Calculated properties

crystal, symmetry, functional, result
Mg9Zn2O10(OH)F, P2/m, r2SCAN+rVV10, ρ 4.07 g/cm^3; energy relative to competing phases 20 meV atom⁻¹; cohesive energy Ec 4.98 eV per atom
TiW7As2, Pmma, r2SCAN meta-GGA, magnetization M 0.00 μB/atom